DFT results

With HSE06, we obtain for Sn_Mo defect in a free-standing 2H-MoSe2 monolayer a highest stable charge of 1 e and a lowest stable charge of -2 e.
With HSE06 on r²SCAN geometries, we obtain for a Zn atom (bonded to 4 O; 2.82 Å from the defect) at an O vacancy holding one H (charge +1; as H on metal; the missing O was bonded to 1 Ga and 2 Zn; nearest metals Ga at 1.8 Å, Zn at 2.1 Å, Zn at 2.8 Å, In at 3.1 Å and Ga at 3.7 Å) in amorphous InGaZnO4 of low density (4.75 g/cm³) (remark: such values missed their lab check; a learned potential made the glass) a quadrupole coupling C_Q of ⁶⁷Zn of 26.1 MHz.